| Formula | System | Theory | Remark | log10 of the reverse reaction rate per site in s⁻¹ at unit coverages and 300 °C |
|---|---|---|---|---|
| the reaction Ru(EtCp)(dmpd)* → Ru(EtCp)* + dmpd* on Ru(10-15) | dmpd: 2,4-dimethylpentadienyl | harmonic transition-state theory on rev-vdW-DF2 | this method missed its lab check on barriers; an adsorbate's ring lies on the surface, and has nearly left its metal | -10.1 |
| reaction Rh(cod)(Cp)* + O* → Rh(cod)* + cyclo[CH(O)CHCHCHCH]* on Rh(211) | cod: 1,5-cyclooctadiene | harmonic transition-state theory on optB88-vdW//rev-vdW-DF2 | the same calculation in rev-vdW-DF2 missed its lab check on barriers; only an estimate, as no saddle converged | -4.9 |